First-principles data

| Crystal | Space group | Case | Method | Remark | Result |
|---|---|---|---|---|---|
| monoclinic ordered In0.125Ga0.875As0.375Sb0.625 | Pm | S atom occupying a Sb lattice site (SSb) (site 5 of 5), 1 in 10 | HSE06 hybrid DFT | - | computed electronic gap between occupied and empty levels 0.000 eV |
| orthorhombic GeSi2 | Pmna | Al atom occupying a Si lattice site (AlSi) (next to 4 Si), 1 in 16 | AM05 | doubtful | computed electronic gap between occupied and empty levels 0.000 eV |
| cubic Sn3Sb4 | P-43m | neutral Sn-site vacancy (VSn), 28-atom cell | HSE06 hybrid DFT | doubtful: the moment doesn't fit the electron count, so bands are partly filled on this k-mesh | computed electronic gap between occupied and empty levels 0.000 eV; net spin magnetization integrated over the cell 0.750 Bohr magnetons; maximum site-projected spin moment 0.064 Bohr magnetons |
| rhombohedral Al6C3N2 | R-3m | W atom occupying an Al lattice site (WAl) (next to 1 N), 1 in 24 | HSE06 hybrid DFT | - | computed electronic gap between occupied and empty levels 0.000 eV |
| HfGeS | P4/nmm | Ga substituting for Ge, 1 in 8 | HSE06 hybrid DFT | - | computed electronic gap between occupied and empty levels 0.000 eV |
| La2WO6 | P21/c | neutral La vacancy, 36-atom cell | r2SCAN meta-GGA | - | computed electronic gap between occupied and empty levels 1.050 eV |
| triclinic TlMo2O2Cl7 | P-1 | neutral O-site vacancy (VO) (site 1 of 2), 24-atom cell | HSE06 hybrid DFT | - | computed electronic gap between occupied and empty levels 1.814 eV; net spin magnetization integrated over the cell 6 Bohr magnetons; maximum site-projected spin moment 2.471 Bohr magnetons |
| tetragonal ordered GaAs0.75Sb0.25 | I-42m | neutral Sb self-interstitial (Sb_i), 32-atom cell | r2SCAN meta-GGA | - | computed electronic gap between occupied and empty levels 0.000 eV |
| tetragonal strontium hafnate | I4/mcm | Ta atom occupying a Hf lattice site (TaHf), 25% Ta | r2SCAN meta-GGA | - | computed electronic gap between occupied and empty levels 0.000 eV |
| rhombohedral Cd5HgSSe5 | R3 | Li atom occupying a Cd lattice site (LiCd) (site 2 of 3), 1 in 10 | HSE06 hybrid DFT | - | computed electronic gap between occupied and empty levels 0.000 eV |
| Mo3Te4 | R-3 | Ti substituting for Mo, 1 in 12 | r2SCAN+rVV10 | - | computed electronic gap between occupied and empty levels 0.000 eV |
| monoclinic ZrCl2I2 | P2/c | neutral I-site vacancy (VI), 30-atom cell | HSE06+D3(BJ) | - | computed electronic gap between occupied and empty levels 1.535 eV; net spin magnetization integrated over the cell 1 Bohr magnetons; maximum site-projected spin moment 0.347 Bohr magnetons |
| rhombohedral ZnRhF6 | R-3 | Sb atom occupying a Rh lattice site (SbRh), 1 in 4 | HSE06 hybrid DFT | doubtful: the k-mesh, or the interpolation on it, may be too coarse | computed electronic gap between occupied and empty levels 0.056 eV |
| In3Al3PAs5 | Pm | Si substituting for Al (next to 3 As and 1 P), 1 in 6 | DD-PBE0 | - | computed electronic gap between occupied and empty levels 0.000 eV |
| orthorhombic BaCu3O4 | Cmmm | - | SOGGA | doubtful: the moment doesn't fit the electron count, so bands are partly filled on this k-mesh | computed electronic gap between occupied and empty levels 0.000 eV |
| triclinic PdB11Si4 | P1 | middle pair | vdW-DF3-opt1 | - | computed electronic gap between occupied and empty levels 0.000 eV |
| triclinic RhAsP | P1 | neutral P-site vacancy (VP) (site 2 of 2), 36-atom cell | HSE06 hybrid DFT | - | computed electronic gap between occupied and empty levels 0.000 eV |
| tetragonal KFeFCl2 | P4/mmm | Br atom occupying a F lattice site (BrF), 1 in 6 | PBE0 | - | computed electronic gap between occupied and empty levels 4.534 eV; net spin magnetization integrated over the cell 0.000 Bohr magnetons; maximum site-projected spin moment 3.554 Bohr magnetons |
| Li2AgTlCl6 | R3 | - | HISS+SOC | - | computed electronic gap between occupied and empty levels 3.247 eV |
| La2FeAlO6 | C2/m | N substituting for O (5-fold site), 4.17% N | AM05 | - | computed electronic gap between occupied and empty levels 0.141 eV |
| trigonal SrSn2 | P-3m1 | Pb atom occupying a Sn lattice site (PbSn), 1 in 18 | HSE06 hybrid DFT | - | computed electronic gap between occupied and empty levels 0.000 eV |
| Rb2LiVS4 | Fddd | Sn substituting for V, 1 in 4 | DD-r2SCANH | - | computed electronic gap between occupied and empty levels 0.000 eV |
| rhombohedral ordered In0.25Ga0.75Sb | R3m | neutral Sb-site vacancy (VSb) (site 5 of 8), 48-atom cell | DFT (PBEsol) | - | computed electronic gap between occupied and empty levels 0.000 eV |
| orthorhombic Rb2PbO3 | Pnma | In atom occupying a Pb lattice site (InPb), 1 in 4 | DD-RSH-CAM | - | computed electronic gap between occupied and empty levels 3.939 eV; net spin magnetization integrated over the cell 1 Bohr magnetons; maximum site-projected spin moment 0.907 Bohr magnetons |